[HSE06] Pd3Te2 [Cmcm], (100) surface, 3.9 Å film: calculated bandgap energy = 0.00 eV
[PET-OMat-S (machine-learned potential)] SnTiNb2S8 [Cm] (remark: doubtful: it includes the strain energy of another functional's geometry): enthalpy of formation = -0.88 eV per atom
[r2SCAN] PtSeTe [C2/m], Sb substituting for Se (site 2 of 2), 1 in 12: electronic DOS in a window of about ±0.4 eV centered on the Fermi energy = 0.289 states/eV per atom
[r2SCAN] CaCr2Se4 [No. 10], Cr-site Mn (Mn_{Cr}) (site 2 of 2), 1-in-8 replacement: a = 6.384 angstrom, b = 3.799 angstrom, lattice constant c = 6.970 angstrom, avg. dopant–NN distance (6 neighbors) = 2.594 angstrom, change in average atomic volume = 0.680 %
[rev-vdW-DF2] TiW4Si10 [I4/mmm], Al substituting for Si (site 5 of 5), 10% Al: electronic DOS in a window of about ±0.4 eV centered on the Fermi energy = 0.300 states/eV per atom
[r2SCAN+SOC] Nb4AuZnC2 [No. 187], neutral antisite C on the Zn sublattice (C_{Zn}), relative to the pure elements, supercell of 32 atoms (remark: doubtful: it includes the strain energy of another functional's geometry): defect formation enthalpy ΔH_f = 3.03 eV
[DSH] RbSbS2 [No. 2], S-site As (As_{S}) (site 4 of 4), 1-in-16 replacement: calculated width of the largest electronic gap close to E_F = 1.831 eV, calculated E_gap (HOMO-LUMO) = 1.831 eV, total magnetic moment per cell = 1 Bohr magnetons
[HSE12s] Pd2NiGe4 [No. 166], (11-20) surface, t_film = 7.7 Å: electronic DOS in a window of about ±0.2 eV centered on the Fermi energy = 0.310 states/eV per atom
[mBEEF] Pd3Au2SnAs2 [Cm] (remark: doubtful: it includes the strain energy of another functional's geometry): enthalpy of formation = -0.28 eV per atom
[BEEF-vdW] PtSnTe [Pca21]: electronic DOS in a window of about ±0.4 eV centered on the Fermi energy = 0.178 states/eV per atom
[LDA] NiAuSn3 [No. 14], (110) surface, t_film = 9.2 Å: electron work function = 4.24 eV
[optB86b-vdW] ytterbium oxybromide [No. 129], isolated sheet, layer number N = 1 (remark: 4f levels left out): EA = 2.83 eV
[LDA] Sn5Ge8Si [No. 44], Ge-site In (In_{Ge}) (site 6 of 8), 1-in-16 replacement: electronic DOS in a window of about ±0.4 eV centered on the Fermi energy = 0.119 states/eV per atom
[r2SCAN] MgAgSn [I4/mmm], (110) surface, 6.8 Å film: surface energy = 0.72 J m-2
[r2SCAN+SOC] SrZn3 [No. 59], (100) surface, t_film = 6.4 Å: electronic DOS in a window of about ±0.2 eV centered on the Fermi energy = 0.506 states/eV per atom
[HSE06] Cs2AgCuBr5Cl [No. 107] (remark: doubtful: it includes the strain energy of another functional's geometry): mixing enthalpy with respect to I4/mmm Cs2AgCuBr6 and I4/mmm Cs2AgCuCl6 = 0.491 meV atom⁻¹